DFT results

We ran r2SCAN+rVV10 on (001)-oriented polar orthorhombic HfO$_2$ (space group Pca2_1) between short-circuited titanium-terminated TiN(111) electrodes (8 cation planes thick, rock-salt TiN strained to fit the film, abrupt single-domain model, polarization counted from cubic fluorite, with 1 O added for each outermost cation at its top interface, polarized toward the top interface) (remark: not checked against measurements; includes any change in the interface's reconstruction) and found that its formation energy of the O-rich interface from the stoichiometric one, referenced to O$_2$ at 0 K without correction is -5.57 eV per O added.